Simulation summary

HSE06 hybrid DFT run on trigonal CdZn₂S₂Se [P3m1] finished: computed minimum direct band gap = 2.302 eV
r2SCAN meta-GGA run on tetragonal LaYSbC₂ [I4mm] (remark: doubtful) finished: electronic density of states near the Fermi level (within about 0.2 eV) = 0.348 states/eV per atom
HSE12 run on cubic TiRuRhGe [F4̄3m] finished: electronic density of states near the Fermi level (within about 0.2 eV) = 0.783 states/eV per atom, mean magnitude of the group velocity on the Fermi surface = 2.546 10⁵ m/s
GW (G₀W₀@PBE) run on In4AlPAs4 [Imm2], at 4.5 GPa finished: computed band gap Eg = 1.19 eV
DFT-LDA run on trigonal RbSnAs [P3m1] (remark: without LO-TO splitting) finished: highest phonon wavenumber at q = 0 (without LO–TO splitting) = 213 cm^-1
DFT (PBEsol) run on monoclinic Ga₃SbS₃ [Cm] finished: lowest q = 0 optical phonon frequency ν_opt (minus sign if imaginary) = 36.63 cm^-1
DFT-LDA run on YRhTe [F-43m] finished: bulk modulus = 118 GPa
DFT (PBEsol) run on tetragonal SrMgGa₂Al [I4̄m2] finished: electron-phonon resistivity at 300 K = 15.8 μΩ cm